PdCuO2 in C2/m by GGA-PBEsol -> mean density of states in a window of roughly ±0.2 eV centred on E_F 0.174 states/eV per atom
TiRu2RhAl2 in Cmmm by r2SCAN+SOC -> mean density of states in a window of roughly ±0.2 eV centred on E_F 0.343 states/eV per atom
Ga2Si in #12 by LDA (VWN) -> mean density of states in a window of roughly ±0.2 eV centred on E_F 0.372 states/eV per atom
Sc3Sb2S in Immm by GGA-PBEsol -> mean density of states in a window of roughly ±0.2 eV centred on E_F 0.369 states/eV per atom, G_H 44.96 GPa, aggregate Young's modulus Y (VRH) 113.7 GPa, Poisson's ratio (Hill) 0.264, polycrystalline longitudinal sound velocity 5.206 km/s, transverse elastic wave velocity in the polycrystal 2.947 km/s
Mg2Y2AgAu3 in #107 by r2SCAN+SOC -> mean density of states in a window of roughly ±0.2 eV centred on E_F 0.474 states/eV per atom
TiMoN in #129 by HSE -> mean density of states in a window of roughly ±0.2 eV centred on E_F 0.381 states/eV per atom, G_H 151.1 GPa, aggregate Young's modulus Y (VRH) 383.5 GPa, elastic modulus C11 502.3 GPa, elastic modulus C12 89.08 GPa, elastic modulus C13 201.3 GPa
C2GeSi7 in R3m by r²SCAN -> mean density of states in a window of roughly ±0.2 eV centred on E_F 0.104 states/eV per atom
ScZrTi2P2 in #107 by WC -> mean density of states in a window of roughly ±0.2 eV centred on E_F 0.721 states/eV per atom
Hf4W in #87 by GGA-PBEsol -> mean density of states in a window of roughly ±0.2 eV centred on E_F 1.218 states/eV per atom, G_H 51.52 GPa, aggregate Young's modulus Y (VRH) 135.1 GPa, elastic modulus C11 164.3 GPa, elastic modulus C12 92.78 GPa, elastic modulus C13 86.32 GPa
RhLi2Ga in #123 by HSE -> mean density of states in a window of roughly ±0.2 eV centred on E_F 0.273 states/eV per atom, mean Fermi speed 7.233 10⁵ m/s
HfIr2Cu in P4/mmm by HSE -> mean density of states in a window of roughly ±0.2 eV centred on E_F 0.579 states/eV per atom, mean Fermi speed 4.231 10⁵ m/s, G_H 111.6 GPa, aggregate Young's modulus Y (VRH) 290.1 GPa, elastic modulus C11 353.1 GPa, elastic modulus C12 161.0 GPa
Ru2Ni in #164, +2.4% biaxial strain in the (0001) plane, other dimensions held by LDA -> mean density of states in a window of roughly ±0.2 eV centred on E_F 1.468 states/eV per atom, mean Fermi speed 3.459 10⁵ m/s
Ta2WMo in #123 by r²SCAN -> mean density of states in a window of roughly ±0.2 eV centred on E_F 0.717 states/eV per atom, mean Fermi speed 6.450 10⁵ m/s, ħω_p (directional average) 7.781 eV, in-plane Drude plasma frequency 7.818 eV, intraband plasma frequency ω_p (E ∥ c) 7.707 eV, orientationally averaged ρλ figure of merit 6.735 10⁻¹⁶ Ω m²
ScAu4Zn3 in P4/mmm by GGA-PBEsol -> mean density of states in a window of roughly ±0.2 eV centred on E_F 0.336 states/eV per atom
Sn2Si3C4Ge in R3m, at 4.5 GPa by r2SCAN+SOC -> mean density of states in a window of roughly ±0.2 eV centred on E_F 0.098 states/eV per atom
YScInGa in #216 by LDA -> mean density of states in a window of roughly ±0.2 eV centred on E_F 0.565 states/eV per atom, mean Fermi speed 3.852 10⁵ m/s
Bi2O2Te (bismuth oxytelluride) in #139, +0.8% biaxial strain in the (001) plane by TM -> mean density of states in a window of roughly ±0.2 eV centred on E_F 0.048 states/eV per atom, elastic strain energy 1.114 meV atom⁻¹, average in-plane normal stress (+ tensile, − compressive) 1.353 GPa
L12 ZrPt3 in #221, -0.75% biaxial strain in the (001) plane by r2SCAN+rVV10 -> mean density of states in a window of roughly ±0.2 eV centred on E_F 0.139 states/eV per atom, elastic strain energy 2.193 meV atom⁻¹, average in-plane normal stress (+ tensile, − compressive) -2.932 GPa
Ag5Sn in #5 by MS-B86bl -> mean density of states in a window of roughly ±0.2 eV centred on E_F 0.269 states/eV per atom
RuPt in #164 by LDA -> mean density of states in a window of roughly ±0.2 eV centred on E_F 1.248 states/eV per atom, mean Fermi speed 4.039 10⁵ m/s
Y2Ni2Te in P-6m2 by LDA -> mean density of states in a window of roughly ±0.2 eV centred on E_F 1.165 states/eV per atom
MgTiIrRh in #216 by TPSS -> mean density of states in a window of roughly ±0.2 eV centred on E_F 0.125 states/eV per atom
VW in #227, +0.75% biaxial strain in the (111) plane by WC -> mean density of states in a window of roughly ±0.2 eV centred on E_F 0.913 states/eV per atom, mean Fermi speed 5.048 10⁵ m/s
Rh7Ga in #225, on the lattice of Co7Ga by r²SCAN (remark: doubtful) -> mean density of states in a window of roughly ±0.2 eV centred on E_F 0.775 states/eV per atom
Mg2Pt5Cu in I4/mmm by r2SCAN+SOC -> mean density of states in a window of roughly ±0.2 eV centred on E_F 0.562 states/eV per atom
Nb2As in #139 by MS-B86bl -> mean density of states in a window of roughly ±0.2 eV centred on E_F 0.673 states/eV per atom
HfFeIrIn in #216, -1.2% biaxial strain in the (110) plane by r²SCAN -> mean density of states in a window of roughly ±0.2 eV centred on E_F 0.154 states/eV per atom, mean Fermi speed 2.116 10⁵ m/s, elastic strain energy 5.853 meV atom⁻¹, average in-plane normal stress (+ tensile, − compressive) -5.008 GPa
Sc2HfAu2 in P-3m1 by TM -> mean density of states in a window of roughly ±0.2 eV centred on E_F 0.996 states/eV per atom
In2SnSb in R3m by GGA-PBEsol -> mean density of states in a window of roughly ±0.2 eV centred on E_F 0.457 states/eV per atom, mean Fermi speed 8.008 10⁵ m/s, G_H 10.34 GPa, aggregate Young's modulus Y (VRH) 28.88 GPa, elastic modulus C11 53.16 GPa, elastic modulus C12 38.19 GPa
TiTe3 (titanium tritelluride) in #11, at 8 GPa by rVV10 -> mean density of states in a window of roughly ±0.2 eV centred on E_F 0.412 states/eV per atom
ScPt2Zn3 in P6/mmm, +1% biaxial strain in the (0001) plane, other dimensions held by HISS -> mean density of states in a window of roughly ±0.2 eV centred on E_F 0.488 states/eV per atom, elastic strain energy 2.902 meV atom⁻¹, average in-plane normal stress (+ tensile, − compressive) 2.831 GPa
MnC4 in #58, on the lattice of MnB4 by r2SCAN+SOC -> mean density of states in a window of roughly ±0.2 eV centred on E_F 0.272 states/eV per atom, largest local spin magnetic moment μ_spin 1.933 μB, magnitude of the largest atomic orbital magnetic moment 0.002 μB